DFT results

With ωB97M-V//ωB97X-D3(BJ), we obtain for gaseous NsBu2 (name: di-sec-butylaminyl radical) an energy change of the cation on relaxation from the neutral geometry (with rearrangement) of -4.12 eV and a ΔE_relax (anion, neutral geometry → anion geometry) of -0.17 eV. With r2SCAN+rVV10//rev-vdW-DF2, we obtain for SiI2 adsorbed on Co/Si-terminated CoSi(100) precovered with 7.7 O per nm² (1.17 nm² cell) (remark: the same calculation in rev-vdW-DF2 missed its lab check on clean surfaces; the surface itself rearranges; the energy of spin polarization is rev-vdW-DF2's; the layer rearranges into a higher form than its reference, and a lower one may exist; an adsorbed state may be short-lived; the layer has a lower arrangement that the search missed; the slab's lower magnetic state isn't used) a coverage-induced change in adsorption energy from the clean surface (positive if weaker) of 0.39 eV.